Computed values

3C-silicon carbide (F-43m), interstitial Si (Si<sub>i</sub>), 3C polytype, charge +1, spin 1/2, about Cs symmetry, nucleus: C with 4 Si at 1.75 to 1.93 Å, 1.75 Å from the atom with the most spin by DD-PBE0 on HSE06 geometries (remark: this charge is never the stable one; the state is in doubt) => isotropic ¹³C hyperfine coupling constant 13.9 MHz, b(¹³C) (where A∥ = a + 2b) 2.72 MHz, site spin magnetisation (Voronoi-cell integration) 0.026 electrons